| Compound | Symmetry | System | Functional | Result | lab value |
|---|---|---|---|---|---|
| Pt2Si | I4/mmm | - | PBE | unit-cell parameter a 3.964 Å; unit-cell edge length c 6.037 Å; theoretical density 14.64 g cm⁻³; mean NN distance 2.491 Å; mean bond length at the Si site for 8-fold coordination 2.491 Å | a = 3.933, c = 5.91 Å (α, ZrH2 type, at 34 at.% Si), density = 16.268 g/cm³ (X-ray) |
| PtTiZr2Si4 | Pm | As_Si center (site 2 of 4), (001) biaxial strain ε∥ = -2% (ordered-cell indexing), 12.5% As | PBEsol | unit-cell parameter a 4.974 Å; b-axis length 3.655 Å; unit-cell edge length c 7.212 Å; mean dopant–neighbour distance over the 9 closest atoms 2.801 Å; relative variation of the volume per atom 2.151 % | - |
| AlMg2B6 | Cmmm | - | PBEsol | unit-cell parameter a 3.042 Å; b-axis length 5.266 Å; unit-cell edge length c 10.20 Å; theoretical density 2.855 g cm⁻³; mean NN distance 1.976 Å; mean bond length at the Al site for 12-fold coordination 2.354 Å | - |
| NbSe2Br2 | - | Ti_Nb center in a sheet, 1-in-6 replacement | PBEsol | unit-cell parameter a 6.582 Å; b-axis length 11.65 Å; thickness excluding van der Waals radii 4.356 Å; mean dopant–neighbour distance over the 9 closest atoms 2.700 Å; relative variation of the area per atom 0.298 % | - |
| NbSiC2 | P3m1 | - | r2SCAN | unit-cell parameter a 3.222 Å; unit-cell edge length c 10.93 Å | - |
| In2GaAlO6 | P-6m2 | Pb substituting for In, 1 in 6 | PBE | unit-cell parameter a 3.353 Å; unit-cell edge length c 12.20 Å; mean dopant–neighbour distance over the 6 closest atoms 2.355 Å; relative variation of the volume per atom 2.145 % | - |
| ordered Hf1.5Ti0.5CN | P4mm | S_N center (next to 2 Hf and 4 Ti), 1-in-8 replacement | PBE | unit-cell parameter a 3.239 Å; unit-cell edge length c 9.187 Å; mean dopant–neighbour distance over the 6 closest atoms 2.476 Å; relative variation of the volume per atom 2.839 % | - |
| wurtzite InN | P63mc | - | r2SCAN | unit-cell parameter a 3.548 Å; unit-cell edge length c 5.722 Å | a = 3.533, c = 5.693 Å (300 K) |
| HfNbCN | R3m | - | LDA | unit-cell parameter a 3.148 Å; unit-cell edge length c 15.49 Å | - |
| CoTi | - | (110) film, about 8 Å thick | PBEsol | unit-cell parameter a 2.931 Å; b-axis length 4.145 Å; mean NN distance 2.448 Å; thickness excluding van der Waals radii 6.352 Å | - |
| GaSe | P63/mmc | - | PBE | unit-cell parameter a 3.827 Å; unit-cell edge length c 6.756 Å; theoretical density 5.764 g cm⁻³; mean NN distance 2.781 Å; minimum atomic pair distance r_min 2.781 Å | GaSe (hexagonal, layered): density = 5.03 g/cm³ |
| Li2Mg3As2S | P4/mmm | Sb substituting for As, 1 in 8 | PBE | unit-cell parameter a 3.888 Å; unit-cell edge length c 9.829 Å; mean dopant–neighbour distance over the 9 closest atoms 2.914 Å; relative variation of the volume per atom 2.186 % | - |
| MoNbSe4 | P-6m2 | Bi_Se center (next to 3 Mo), 6.25% Bi substitution | r²SCAN+D3(BJ) | unit-cell parameter a 3.398 Å; unit-cell edge length c 12.88 Å; mean dopant–neighbour distance over the 3 closest atoms 2.872 Å; relative variation of the volume per atom 1.109 % | - |
| BiTl2Rb | I4/mmm | ε_biaxial = -0.8%, strain plane (001) | PBE | unit-cell parameter a 5.816 Å; unit-cell edge length c 8.429 Å | - |
| ordered MgAl0.5In0.5 | P2/m | - | PBEsol | unit-cell parameter a 5.142 Å; b-axis length 3.201 Å; unit-cell edge length c 5.497 Å | - |
| ScAlCTe | R3m | - | PBEsol | unit-cell parameter a 3.795 Å; unit-cell edge length c 20.49 Å | - |